Calculated properties

Crystal & Method & Remark & Result \\
\hline
Si$_{30}$Te$_{50}$Se$_{20}$ glass (at.%) & r2SCAN+rVV10 & a learned potential made the glass & harmonic phonon specific heat at 100 K 0.183 J/(g K); harmonic phonon specific heat at 150 K 0.217 J/(g K); harmonic phonon specific heat at 200 K 0.239 J/(g K); harmonic phonon specific heat at 250 K 0.252 J/(g K); harmonic phonon specific heat at 300 K 0.260 J/(g K); harmonic phonon specific heat at 400 K 0.270 J/(g K) \\
(Ta$_{2}$O$_{5}$)$_{0.667}$(HfO$_{2}$)$_{0.217}$(SiO$_{2}$)$_{0.117}$ glass & r2SCAN+rVV10 & a learned potential made the glass & harmonic phonon specific heat at 500 K 0.354 J/(g K); harmonic phonon specific heat at 600 K 0.368 J/(g K) \\